* clean Mo(110) surface versus an a-TiO₂ surface with 4.1 OH groups per nm², initial uptake of MoO2Cl2 after the inhibitor 3-hexyne (100 Pa; a layer with a one-molecule gap in each cell wherever it stays), precursor pressure of 10 Pa: transition-state theory on optB88-vdW//r2SCAN+rVV10 (no better than guessing on published processes) (remark: r2SCAN+rVV10 missed its lab check on sticking probabilities; first steps on ideal surfaces, not a film's selectivity; one patch of a glass that a learned potential made; this approach missed its lab check on selectivity; uptake on Mo(110) may be too high; uptake on TiO2 is rough) lg of the substrate-to-substrate uptake rate ratio, Mo(110) divided by TiO₂, T = 250 °C 0.0, lg of the substrate-to-substrate uptake rate ratio, Mo(110) divided by TiO₂, T = 400 °C 0.0, lg of the substrate-to-substrate uptake rate ratio, Mo(110) divided by TiO₂, T = 550 °C 0.3